compound & space group & case & functional & remark & result \\
\hline
the reaction Ru(cod)(CO)3* → Ru(CO)3* + cod* on Ru(0001) precovered with 7.5 NH per nm² & - & 1.59 nm² cell, cod: 1,5-cyclooctadiene & harmonic transition-state theory on optB88-vdW//rev-vdW-DF2 & the same calculation in rev-vdW-DF2 missed its lab check on clean surfaces' barriers; the layer has a lower arrangement that the search missed; only an estimate, as no saddle converged; may be too fast, as any rise to the separated fragments isn't counted & log10 γ (reaction probability per gas-phase collision with the surface, no blocking by the layer, 300 °C) 0.0 \\
wurtzite ZnO & P63mc & Cu on Zn's site next to S on O's site, in its lowest form at each charge & DD-r2SCAN & not checked against measurements & lowest principal value of the force dipole tensor at defect charge q = 0 (positive when it dilates the crystal) 9.6 eV; intermediate eigenvalue of the elastic dipole tensor in charge state 0 (positive for lattice expansion) 10.7 eV; highest principal component of the elastic dipole tensor, P_max (charge state 0, positive for expansion of the host) 13.2 eV \\
LaF3 surface with (0001) orientation & - & ligand transfer F* + AlCl(CH3)2 → Cl* + AlF(CH3)2, which hands Cl to a top La atom (originally bonded to 9 F; already with 2 Cl in place of as many F), 1.33 nm² slab cell & transition-state theory on HSE06-D3(BJ)//r2SCAN+rVV10 & r2SCAN+rVV10 missed its lab check on barriers; a higher saddle may lie on the way; a lower path may exist; the products lie above the transition state; the saddle may be that of another motion & log10 k (k in s⁻¹) at 150 °C, starting from the adsorbed state 5.4; log10 k (k in s⁻¹) at 250 °C, starting from the adsorbed state 6.8; log10 k (k in s⁻¹) at 350 °C, starting from the adsorbed state 7.8 \\
wurtzite-phase Al0.67Sc0.33N(0001) layer between two molybdenum (110) contacts held at the same potential & - & 8 cation planes thick, ordered alloy with zigzag chains of the rarer cation, at -1% biaxial strain, bcc Mo strained to fit the film, abrupt single-domain model & r2SCAN+rVV10 & the same calculation in HSE06 missed its lab check; the electrode is strained by up to 5.3% & electron barrier Φ_e at the interface with negative bound polarization charge 1.02 eV; electron barrier height for polarization directed toward the interface 0.92 eV; E_F − E_V at the interface that the polarisation points away from 2.31 eV; hole injection barrier at the electrode to which the polarization points 2.41 eV \\
Si•(Si₂Ge) dangling bond near the HfO2/SiO2/Si0.75Ge0.25(001) interface with the Si0.75Ge0.25 held to the Si in-plane lattice & - & 0.4 Å into the Si0.75Ge0.25 from interface 1, the upper (001) face of Si0.75Ge0.25 against SiO2, total charge 0, reaction: Si-H + H2O → Si-OH + H2 & HISS + transition-state theory with a kT/h prefactor & one path at one site in one model; the molecule starts bonded to another atom; not checked against measurements & log10 of the ZPE-corrected forward rate constant in s⁻¹ at 125 °C -26.4; log10 of the ZPE-corrected forward rate constant in s⁻¹ at 400 °C -10.1 \\
rhombohedral LaAlO3 & - & fluorine–hydrogen defect pair (F_{O}–H_{i}), charge 0, C1 symmetry, atom: the defect's F, with 1 Al, 1 H and 2 La as neighbours & r2SCAN & - & largest eigenvalue of the on-site force-constant matrix (all other atoms held fixed) 13.8 eV/Å²; intermediate principal value of the onsite force-constant tensor Φ_ii (all other atoms clamped) 11.3 eV/Å²; smallest eigenvalue of the on-site force-constant matrix with all other atoms held fixed 7.27 eV/Å² \\
AlN(0001) surface with 75% of the surface Al sites terminated by NH2 and 25% by NH3 & - & band of the wag of NH2 bonded to Al (mixed with the rock of NH2 bonded to Al; Al-N stretch of NH2 bonded to Al; the highest in wavenumber of 4 such; one mode per cell), 1.0 nm² per periodic cell & r2SCAN+rVV10 & not checked against measurements; the slab has an unscreened polarization field & absolute IR intensity A per cell (E-field perpendicular to the surface) 0.6 km/mol \\
BPSG with an atomic ratio B:P:Si = 3:2:14 (modeled as Si28B6P4O75) & - & reaction P-O + CH3OH → P-OCH3 + H-O of one molecule with one P-O bond, single representative site, bond length 1.57 Å, bond angle 163° at the leaving O, nearest neighbors 4 O for the attacked P and 1 P and 1 Si for the leaving O & r2SCAN+rVV10 & the glass is a bond-switching model; other bonds change too; the highest of 2 saddles; the H passes by way of another atom; rough, as the saddle's unstable mode wasn't resolved; a higher saddle may lie on the way & ZPE(TS) − ZPE(free gas) − ZPE(empty glass) 0.07 eV \\
alpha-quartz SiO2 & P3221 & As on Si's site next to S on O's site, charge 0, spin 1/2, about C1 symmetry, nucleus: S with 1 Si at 2.07 Å and 1 As at 2.34 Å, part of the defect and with the most spin & DD-PBE0 on HSE06 geometries & the isotropic part lacks core polarization & isotropic hyperfine parameter a for ³³S 20.0 MHz; ³³S axial hyperfine coupling constant b (where A∥ = a + 2b) 50.8 MHz \\
NbN & No. 187 & interstitial gold diffusion & RPBE on r2SCAN geometries & not checked against measurements & migration energy in the (001) plane 2.13 eV; barrier to long-range 3D migration 3.13 eV; dissolution energy of Au at the rate-limiting saddle point (reference: bulk gold) 14.59 eV; ΔE (true interstitial − most stable form, on a host atom's site) 1.35 eV; interstitial migration energy E_m along a path that never takes a substitutional site 1.78 eV \\
gaseous Zr(SH)2 & - & name: bis(sulfanyl)zirconium & G0W0@ωB97X-D3(BJ)//ωB97X-D3(BJ) & not checked against measurements; a ground state's spin is unsure & binding energy of the occupied level numbered 7 from the HOMO, degenerate sets counted once 13.8 eV; binding energy of the occupied level numbered 8 from the HOMO, degenerate sets counted once 21.7 eV; binding energy of the occupied level numbered 9 from the HOMO, degenerate sets counted once 36.3 eV; binding energy of the occupied level numbered 10 from the HOMO, degenerate sets counted once 37.4 eV \\
Ta_2 on a bare (110)-oriented rutile TiO2 substrate & - & most stable flat-lying geometry & r2SCAN+rVV10 & depends on the slab's thickness & minimum Ta–Ta distance within the cluster 3.03 Å; shortest distance to a surface O atom 1.93 Å; Σq_Bader over the cluster atoms 3.14 e; cluster-projected net spin moment, Hirshfeld scheme 0.0 Bohr magnetons; energy to detach the cluster from the support with its shape held frozen (positive if bound) 10.78 eV \\
Si dangling bond bonded to two C atoms and one N atom near the interface between nitrided SiO$_{2}$ and 4H-SiC(11$\bar{2}$0) & - & 0.6 Å into the 4H-SiC from interface 1, total charge 0, reaction: Si• + H2O → Si-OH + H & HISS & one path at one site in one model; the bonds that change differ from those named; the reactants have a lower arrangement; not checked against measurements & initial-state energy relative to the isolated neutral dangling bond and gas-phase H2O 0.07 eV \\
O abstraction from N2O* to give N2* and O* on Mo(110) bearing 1.7 PhEt per nm² & - & 1.75 nm² cell, PhEt: ethylbenzene & optB88-vdW//rev-vdW-DF2 & the same calculation in rev-vdW-DF2 missed its lab check on clean surfaces' barriers; it may split as it lands; the layer rearranges into a higher form than its reference, and a lower one may exist; the search may have missed a lower arrangement of the layer; no saddle was found on the path & energy of the highest point on the proposed path relative to the adsorbed reactant 0.13 eV \\
m-ZrO2 & - & technetium on the zirconium site (TcZr), total spin moment of 0 μB in the +3 charge state and 1 μB in the +2 charge state & HISS & the host also self-traps holes; such values missed their lab check & vertical photoionization energy for hole emission from charge state +3 1.79 eV \\
GaSb & F-43m & interstitial O at the Ga core of the 30° Shockley partial, Burgers vector 1/6⟨112⟩, line along ⟨110⟩, glide plane (111), core structure: glide set, with its core atoms paired along the line, one defect per 17.3 Å of line & HSE06 on r2SCAN geometries & not checked against measurements; an electronic state is unsure & lowest-formation-energy charge state in the dislocation core, E_F at midgap 0.00 e; most stable charge state in the bulk with the Fermi level at mid-gap 0.00 e \\
reaction Al(C2H5)2(acac)* → Al(C2H5)2* + acac* on Al/Cu-terminated θ-CuAl2(101) & - & acac: acetylacetonate & harmonic transition-state theory on RPBE//rev-vdW-DF2 & the barrier may be far too high, as the path may not begin at the reactant's lowest pose; DFT didn't follow the whole path & 300 °C reverse rate constant per site at unit coverages, log10(k/s⁻¹) 4.7; log10 of the reactive sticking probability at 300 °C -17.0 \\
fluorine-terminated m-HfO2(-111) with a F surface density of 18.3 nm⁻² & - & ligand transfer F* + SiHCl(CH3)2 → H* + SiFCl(CH3)2, which hands H to a top Hf atom (originally bonded to 5 F and 3 O), 1.31 nm² slab cell & r2SCAN+rVV10 & the product has a lower form; the starting site has a lower form; the surface is metastable, as it has a lower form & ZPE(separated products) − ZPE(separated reactants) -0.01 eV \\
GaN & No. 186 & substitutional Sc on the Ga site at a perfect basal ⟨a⟩ screw dislocation, Burgers vector 1/3⟨11-20⟩, line along ⟨11-20⟩, core structure: shuffle set, in the middle of a six-membered ring, one defect per 12.7 Å of line & r2SCAN & - & d_NN(Sc) at the dislocation core, q = 0 2.10 Å; Löwdin Q(Sc), core site, charge state 0 1.28 e; core-centre distance of the minimum-energy site, charge 0 1.3 Å; excess Voronoi volume of its most stable site in the clean dislocation core, for charge state 0 2.1 % \\
a-InGaO (In:Ga = 1:2) & - & O atom (neighbours Ga at 1.82 Å (which has 4 O), Ga at 1.88 Å (4 O), In at 2.12 Å (5 O)), melt-quench model no. 1, without defects, 1 eV smearing, energy calibration from the experimental ZnO peak position & LAK with a full core hole on r2SCAN geometries & not checked against measurements; a learned potential made the glass & cross section at the 1st of 3 maxima in the O K-edge NEXAFS spectrum 1.08 Mb; cross section at the 2nd of 3 maxima in the O K-edge NEXAFS 0.89 Mb; absolute height of the 3rd of 3 oxygen K-edge absorption peaks 0.89 Mb \\
HfZrO4 & No. 7 & lanthanum–tungsten defect pair (LaZr–WHf), polar orthorhombic phase, Hf and Zr in alternate (001) planes, charge -1, spin 1, about C1 symmetry, nucleus: La with 8 O at 2.24 to 2.90 Å, part of the defect, 3.76 Å from the atom with the most spin & DD-PBE0 on HSE06 geometries & - & integrated spin magnetization in the atom's Voronoi volume 0.006 electrons \\
AlAs (F-43m) with O replacing 1.56% of the As atoms (3.4×10²⁰ cm⁻³) & - & neutral impurities periodically arranged on sites of 3m symmetry, undoped crystal's r2SCAN cell dimensions, no spin-orbit interaction & LAK on r2SCAN geometries & not checked against measurements; other states lie between the host-like edges & calculated bandgap shift upon doping, measured between the host-like band edges 0.038 eV \\
Fe on W's site beside O on Se's site in free-standing monolayer 2H-WSe2 & - & - & rev-vdW-DF2 & its spin or shape changed in this method; such values missed their lab check & E(0/+) - E_VBM 0.24 eV; E_CBM - E(0/+) 1.36 eV; defect level ε(+1/0) with respect to the vacuum level -5.07 eV \\
a-InZnO (In:Zn = 1:3) & - & O atom (bonded to 2 In and 2 Zn; 3.30 Å from the defect) at an O vacancy (charge +2; the missing O was bonded to 1 In and 3 Zn; nearest metals Zn at 2.1 Å, Zn at 2.1 Å, In at 2.5 Å, Zn at 2.8 Å and In at 3.3 Å) & r2SCAN & not checked against measurements; a learned potential made the glass; without the cell's charged background, about 0.2 eV higher per unit of positive charge; with the core hole its sign may differ & initial-state O 1s binding energy relative to the average for oxygen in the defect-free film 0.06 eV; initial-state chemical shift of the O 1s XPS binding energy from the same atom's defect-free value 0.06 eV \\